We ran DFT (r2SCAN) on KCu2H3P2O8F2 in C2/m and found that its me* along b is 22 m0 and its effective electron mass at 7° to the a direction is 47 m0.

We ran DFT (r2SCAN) on MgCu2-type BaPd2 and found that its 11 component of the elastic stiffness tensor in Voigt notation is 104 GPa, its 12 component of the elastic stiffness tensor in Voigt notation is 70.6 GPa and its 44 component of the elastic stiffness tensor in Voigt notation is 35.6 GPa.